Computed values

NaAtO2F2 (space group Cmcm, No. 63) was studied in r2SCAN shifted to the HSE06 gap, where its refractive index at long wavelengths equals 1.79, its electronic permittivity equals 3.20, its refractive index at 589 nm equals 1.82, its birefringence at long wavelengths equals 0.258, its birefringence at 589 nm equals 0.288 and its Abbe number equals 31.